{"formula": "CaMnSb2", "sg": "P4/nmm", "case": "(101) surface, 11.9 Å film", "xc": "PBEsol+DMFT", "remark": "not the ground state", "computed E_g [eV]": 0.00}
{"formula": "ordered Hf0.25Ti0.75N", "sg": "#139", "xc": "DFT (r2SCAN)", "length of lattice vector a [angstrom]": 4.328, "c lattice constant [angstrom]": 8.632}
{"formula": "TaNbW6", "sg": "Imm2", "xc": "DFT-PBEsol", "computed E_g [eV]": 0.00}
{"formula": "AgPtRu2", "sg": "#160", "case": "(11-20) slab, slab thickness = 6.8 Å", "xc": "hybrid DFT (HSE06)", "computed E_g [eV]": 0.00}